{"formula": "(100) Rh₃Cu₇ surface", "sg": "C2/m, No. 12", "case": "12.9 Å film", "xc": "HSE06", "remark": "doubtful: it includes the strain energy of another functional's geometry", "surface energy [J/m2]": 2.0}
{"formula": "(112̄0) BaPdO₃ surface", "sg": "P6₃mc, No. 186", "case": "11.3 Å film", "xc": "HSE06", "surface energy [J/m2]": 0.6}
{"formula": "(001) ordered Mg₀.₅Zn₀.₅O surface", "sg": "I4₁/amd, No. 141", "case": "8.5 Å film", "xc": "rigid-ion Morse (force field)", "surface energy [J/m2]": 1.1}
{"formula": "Mg2LaZn4", "sg": "I4/mmm", "case": "(100) surface, 10.4 Å film", "xc": "r2SCAN", "surface energy [J/m2]": 1.1}
{"formula": "Sc3Te4", "sg": "C2/m", "case": "(110) surface, 7.8 Å film", "xc": "SOGGA", "remark": "doubtful: it includes the strain energy of another functional's geometry", "surface energy [J/m2]": 0.7}
{"formula": "ZrPt5Zn4", "sg": "P4/mmm", "case": "(110) surface, 8.2 Å film", "xc": "r²SCAN+SOC", "remark": "doubtful: it includes the strain energy of another functional's geometry", "surface energy [J/m2]": 1.7}
{"formula": "(001) PdCu₂ surface", "sg": "I4/mmm, No. 139", "case": "4.5 Å film", "xc": "vdW-DF-cx", "remark": "doubtful: it includes the strain energy of another functional's geometry", "surface energy [J/m2]": 2.2}
{"formula": "(112̄0) Al₂B₂P₃Sb surface", "sg": "R3m, No. 160", "case": "3.7 Å film", "xc": "HSE06", "remark": "doubtful: it includes the strain energy of another functional's geometry", "surface energy [J/m2]": 0.6}
{"formula": "(100) HfTi₂Ga₂ surface", "sg": "P4/mbm, No. 127", "case": "7.2 Å film", "xc": "PET-MAD-S 1.6 (machine-learned potential)", "surface energy [J/m2]": 2.2}
{"formula": "(001) CsO₄Br surface", "sg": "I4₁/amd, No. 141", "case": "18.5 Å film", "xc": "HSE12s", "remark": "doubtful: it includes the strain energy of another functional's geometry", "surface energy [J/m2]": 0.1}
{"formula": "(112̄0) Hf₄C₂AsS surface", "sg": "P6̄m2, No. 187", "case": "5.0 Å film", "xc": "BEEF-vdW", "remark": "doubtful: it includes the strain energy of another functional's geometry", "surface energy [J/m2]": 2.3}
{"formula": "(101̄0) Mg₂Au₄CuSn surface", "sg": "R3̄m, No. 166", "case": "6.6 Å film", "xc": "HSE06", "remark": "doubtful: it includes the strain energy of another functional's geometry", "surface energy [J/m2]": 0.9}
{"formula": "(100) In₅PAs₂Sb₂ surface", "sg": "I4̄m2, No. 119", "case": "6.6 Å film", "xc": "LDA", "remark": "doubtful: it includes the strain energy of another functional's geometry", "surface energy [J/m2]": 0.6}
{"formula": "UPtSn", "sg": "P-62m", "case": "(10-10) surface, 6.3 Å film", "xc": "PBEsol+D3(BJ)-ATM", "surface energy [J/m2]": 2.0}
{"formula": "(100) Ca₂AgIn surface", "sg": "Pmma, No. 51", "case": "10.5 Å film", "xc": "MS1", "remark": "doubtful: it includes the strain energy of another functional's geometry", "surface energy [J/m2]": 0.6}
{"formula": "(010) Y₄AlCl₅ surface", "sg": "C2/m, No. 12", "case": "5.6 Å film", "xc": "r²SCAN+D3(BJ)-ATM", "surface energy [J/m2]": 0.8}
{"formula": "Sc3Au2Ga4", "sg": "C2/m", "case": "(001) surface, 14.6 Å film", "xc": "r²SCAN+SOC", "remark": "doubtful: it includes the strain energy of another functional's geometry", "surface energy [J/m2]": 1.1}
{"formula": "(100) La₂Ag₂O₅ surface", "sg": "C2/m, No. 12", "case": "12.3 Å film", "xc": "r2SCAN", "surface energy [J/m2]": 0.7}
{"formula": "(100) CaCoNiGe₂ surface", "sg": "I4̄m2, No. 119", "case": "7.9 Å film", "xc": "r²SCAN+rVV10", "remark": "doubtful: it includes the strain energy of another functional's geometry", "surface energy [J/m2]": 1.6}
{"formula": "(112̄0) Mn₃Fe₂Co₂ surface", "sg": "R3̄m, No. 166", "case": "6.1 Å film", "xc": "PBEsol", "remark": "doubtful", "surface energy [J/m2]": 3.1}
{"formula": "CdZn3Te4", "sg": "Cm", "case": "(010) surface, 4.4 Å film", "xc": "HSE06", "surface energy [J/m2]": 0.2}
{"formula": "(100) SrIrBN surface", "sg": "P4/nmm, No. 129", "case": "5.6 Å film", "xc": "rMS-RPBEl", "remark": "doubtful: it includes the strain energy of another functional's geometry", "surface energy [J/m2]": 1.5}
{"formula": "(001) Ta₂Mn surface", "sg": "I4/mmm, No. 139", "case": "14.5 Å film", "xc": "r2SCAN", "surface energy [J/m2]": 3.3}
{"formula": "(100) ScNiP surface", "sg": "Pnma, No. 62", "case": "12.5 Å film", "xc": "r2SCAN", "surface energy [J/m2]": 2.2}
{"formula": "(112̄0) ZnInAsTe surface", "sg": "R3m, No. 160", "case": "10.7 Å film", "xc": "HSE06", "surface energy [J/m2]": 0.4}
{"formula": "Sc2PBi", "sg": "P63/mmc", "case": "(11-20) surface, 3.8 Å film", "xc": "PET-OMat-S (machine-learned potential)", "surface energy [J/m2]": 0.8}
{"formula": "InGaAs2", "sg": "I-42d", "case": "(110) surface, 6.2 Å film", "xc": "HSE06", "surface energy [J/m2]": 0.6}
{"formula": "(112̄0) KRhSe₂ surface", "sg": "R3m, No. 160", "case": "9.6 Å film", "xc": "PET-OMAD-S (machine-learned potential)", "surface energy [J/m2]": 0.8}
{"formula": "(100) HfNiGe surface", "sg": "Pnma, No. 62", "case": "9.7 Å film", "xc": "SG4", "remark": "doubtful: it includes the strain energy of another functional's geometry", "surface energy [J/m2]": 2.6}
{"formula": "(110) Fe₃Co₃Pt₂Ni₂ surface", "sg": "P4mm, No. 99", "case": "3.9 Å film", "xc": "SevenNet-l3i5 (machine-learned potential)", "surface energy [J/m2]": 1.7}
{"formula": "(110) Rb₂AgRhCl₆ surface", "sg": "Fm3̄m, No. 225", "case": "14.0 Å film", "xc": "r2SCAN", "surface energy [J/m2]": 0.3}
{"formula": "RuIrCuAl", "sg": "P4mm", "case": "(110) surface, 8.1 Å film", "xc": "vdW-DF3-opt1", "remark": "doubtful: it includes the strain energy of another functional's geometry", "surface energy [J/m2]": 2.3}